DFT results

Q: What does r2SCAN+rVV10 give for Cmcm NbB(111) on F-43m InAs(110), fit 2 (remark: this method failed a lab check: work of separation)?
A: The work of separation is 1.94 J/m².

Q: What does r2SCAN+rVV10 give for a TiNBr/SiH van der Waals heterostructure (remark: unreliable, as it has next to no gap)?
A: The binding energy is 7.68 meV/Å², the spacing is 2.75 Å and the interface dipole is 0.323 eV.